{"compound": "trigonal C2KN4Sr2", "space_group": "P3m1", "method": "r2SCAN+rVV10", "ΔHf [eV per atom]": -0.76}